First-principles data

Ga4PAsSb2(010) surface (Cm) (8.3 Å thick film) was studied in DFT (PBEsol), where its computed E_g^dir equals 1.233 eV.

Within r²SCAN0, SrCu2S2 (I4/mmm) is found to have a computed E_g^dir of 2.919 eV.

Within HSE06@PBE, β-Y2Si2O7(110) surface (C2/m) (16.1 Å thick film) is found to have a computed E_g^dir of 5.974 eV.

rutile TiO2(100) surface (9.2 Å thick film) was studied in DFT (PBE), where its computed E_g^dir equals 2.358 eV. When bulk TiO2 (rutile, P42/mnm) is measured, the smallest direct gap is 3.2 eV.

Within HSE06@PBE, HfZrO4(100) surface (Pmmn) (7.1 Å thick film) is found to have a computed E_g^dir of 5.492 eV.

InGaPAs(11-20) surface (P3m1) (8.3 Å thick film) was studied in HSE06@PBE, where its computed E_g^dir equals 1.964 eV.

Within PW91, a sheet of 3R-MoSSe (R3m) (1 layer) is found to have a computed E_g^dir of 1.680 eV.

Within DFT-LDA, ScTlS2(11-20) surface (P6_3/mmc) (5.6 Å thick film) is found to have a computed E_g^dir of 1.259 eV.